Computed values

With r2SCAN, we obtain for HoAsS [Pnma, No. 62] an interband ε2 (0.5 eV) of 27, an interband ε2 (0.75 eV) of 31, an interband ε2 (1 eV) of 24, an interband ε2 (1.25 eV) of 21, an interband ε2 (1.5 eV) of 27 and an interband ε2 (2 eV) of 13. Calculations on Ba6Ag3N [P21/c, No. 14] with r2SCAN yield a field gradient Vzz (N) of 0.84 ×10²¹ V/m², a field gradient's asymmetry (N) of 0.48, a quadrupole coupling size (N) of 0.413 MHz and a highest NQR line (N) of 0.359 MHz. With r2SCAN, we obtain for Ca2AgIn8 [P4/mmm] a permittivity at 633 nm (ε1) of -23 and a permittivity at 633 nm (ε2) of 18. Calculations on schoenite (K2Mg(SO4)2·6H2O) with r2SCAN yield a calculated band gap of 5.93 eV. Calculations on Mn20Si12C [P2/m] with r2SCAN yield a plasma frequency of 2.56 eV, a rms Fermi velocity of 2.60 ×10⁵ m/s, a resistivity times mean free path of 22.9 ×10⁻¹⁶ Ω m², a lowest plasma frequency of 2.10 eV, a highest plasma frequency of 3.17 eV and a resistivity times mean free path along best axis of 15.1 ×10⁻¹⁶ Ω m². Calculations on Cu5In [C2/m, No. 12] with r2SCAN yield a nearest neighbours (Cu–Cu) of 2.52 Å and a nearest neighbours (Cu–In) of 2.66 Å. With r2SCAN, we obtain for BaCaPtO3 [C2/m, No. 12] a mean Bader charge (Ba) of 1.48 e, a mean Bader charge (Ca) of 1.59 e, a mean Bader charge (Pt) of 0.70 e and a mean Bader charge (O) of -1.25 e. With r²SCAN+rVV10 shifted to the HSE06 gap, we obtain for RbDy2CuSe4 [Cmcm, No. 63] a refractive index at long wavelengths of 2.50, an electronic permittivity of 6.26, a refractive index at 589 nm of 2.74, a birefringence at long wavelengths of 0.116, a birefringence at 589 nm of 0.120 and an onset of direct absorption at 1 per μm of 2.09 eV. With r2SCAN, we obtain for Ac3MoN5 [I4/mcm, No. 140] an electrons per atom (filled shells, Ac 6d) of 1.3, a band centre from the valence band top (filled shells, Ac 6d) of -2.90 eV, an electrons per atom (filled shells, Ac 5f) of 0.4, a band centre from the valence band top (filled shells, Ac 5f) of -2.35 eV, an electrons per atom (filled shells, Mo 4d) of 3.8 and a band centre from the valence band top (filled shells, Mo 4d) of -4.61 eV. Calculations on Mg4TaPd5 [P4/mmm, No. 123] with r2SCAN yield a mean interband ε2 from 800 to 2500 nm of 39. With r2SCAN, we obtain for Bi6UO12 [R-3] an energy above hull of 0.0 meV/atom, a cohesive energy of 4.55 eV/atom, a density of 8.96 g/cm³ and a formation energy with spin-orbit coupling of -1.615 eV/atom. With r²SCAN+rVV10, we obtain for Rb2Ag2ZrSe2S2 [C2, No. 5] a band centre from the valence band top (filled shells, Se 4p) of -1.96 eV, an electrons per atom (filled shells, S 3p) of 4.9 and a band centre from the valence band top (filled shells, S 3p) of -2.34 eV. With r2SCAN, we obtain for Nb2Ni9Au [P4/mmm, No. 123] a reflectance (450 nm) of 65 %, a reflectance (550 nm) of 62 %, a reflectance (633 nm) of 65 % and a reflectance (650 nm) of 65 %. Calculations on TiIrAu [C2/m, No. 12] with r2SCAN yield a colour CIELAB (L*) of 79, a colour CIELAB (a*) of 0.00, a colour CIELAB (b*) of 4 and a colour CIELAB (C*) of 4. With r2SCAN, we obtain for Y3Ni8Ag [R3m, No. 160] a net moment of 0.08 μB/atom. Calculations on Ba2ZnIn2 [C2/m, No. 12] with r2SCAN yield a unscreened plasma energy of free electrons of 2.25 eV, a least unscreened plasma energy over polarisations of 1.98 eV, a lowest plasmon of 9.91 eV, a sunlight absorbed by an opaque piece of 48 %, a daylight through a 10 nm film of 27 % and a width of hyperbolic range of 0.00 eV. With r²SCAN+rVV10, we obtain for Tl2U2ZrSe6 [C2/m, No. 12] a sizes of spin moments (with spin-orbit coupling, U) of 2.36 μB, a sizes of spin moments (with spin-orbit coupling, Zr) of 0.25 μB and a net spin moment (with spin-orbit coupling) of 5.77 μB per formula unit. Calculations on TiRhSi2 [Pnma, No. 62] with r2SCAN yield a states at the Fermi level per eV per atom of its element (Ti 3d) of 1.24, a states at the Fermi level per eV per atom of its element (Rh 4d) of 0.25 and a states at the Fermi level per eV per atom of its element (Si 3p) of 0.10. Calculations on Y4SiSbTe2 [P2/m] with r²SCAN+rVV10 yield a width of hyperbolic range of 0.00 eV and a mean interband ε2 from 800 to 2500 nm of 2.3. Calculations on BaBi3Fe3TiO12 [R3, No. 146] with r²SCAN+U yield a nearest neighbours (Ti–O) of 1.85 Å, a nearest neighbours (Fe–O) of 1.96 Å, a nearest neighbours (Bi–O) of 2.23 Å and a nearest neighbours (Ba–O) of 2.69 Å. With r²SCAN+rVV10 shifted to the HSE06 gap, we obtain for CsGaGeSe3 [Cmcm, No. 63] a refractive index at 589 nm (along a) of 3.09, a refractive index at 589 nm (along b) of 2.76 and a refractive index at 589 nm (along c) of 2.82. With r2SCAN, we obtain for Fe3Ni4Rh [Pmma] a plasma frequency of 4.82 eV, a rms Fermi velocity of 3.86 ×10⁵ m/s, a resistivity times mean free path of 11.6 ×10⁻¹⁶ Ω m², a lowest plasma frequency of 4.65 eV, a highest plasma frequency of 4.92 eV and a resistivity times mean free path along best axis of 10.4 ×10⁻¹⁶ Ω m². With HSE06, we obtain for BaSrCuO3 [C2/m] a sizes of the largest moments within atomic spheres (Cu) of 0.62 μB. Calculations on La2InAl [Imm2] with r2SCAN yield a mean Bader charge (La) of 1.04 e, a mean Bader charge (In) of -1.34 e and a mean Bader charge (Al) of -0.74 e. With r2SCAN, we obtain for Sc2BiAs [P63/mmc, No. 194] a reflectance (450 nm) of 51 %, a reflectance (550 nm) of 45 %, a reflectance (633 nm) of 42 % and a reflectance (650 nm) of 42 %. With r²SCAN+U, we obtain for MnTa3(PO4)6 [P1, No. 1] a mean electron mass of 7.00 m_e. With r2SCAN, we obtain for Sr4Ga2Si5 [P2/m, No. 10] a unscreened plasma energy of free electrons of 3.15 eV, a least unscreened plasma energy over polarisations of 2.90 eV, a lowest plasmon of 12.57 eV, a sunlight absorbed by an opaque piece of 52 %, a daylight through a 10 nm film of 27 % and a width of hyperbolic range of 0.00 eV. Calculations on RbAlSiO4 [Pna21] with r2SCAN yield a bulk modulus of 49 GPa. Calculations on Sc4RuIr [P4/mmm] with r2SCAN yield a width of hyperbolic range of 0.00 eV and a mean interband ε2 from 800 to 2500 nm of 30. With HSE06, we obtain for CrOF [Pmmn] a sizes of the largest moments within atomic spheres (Cr) of 2.46 μB. Calculations on ordered Mg0.5Hg0.5S [P3m1, No. 156] with r2SCAN yield a distance to the next valence band of 0.00 eV. Calculations on La3Pd2Al4 [C2/m, No. 12] with r2SCAN yield a states at the Fermi level per eV per atom of its element (La 5d) of 0.49, a states at the Fermi level per eV per atom of its element (La 4f) of 0.060, a states at the Fermi level per eV per atom of its element (Pd 4d) of 0.11 and a states at the Fermi level per eV per atom of its element (Al 3p) of 0.33.